Computed values

Task: estimate the r2SCAN+SOC result for a (010)-oriented orthorhombic V₂Ru₂Ga surface (Cmcm, no. 63) (film thickness 10.6 Å).
Answer: vacuum work function 5.05 eV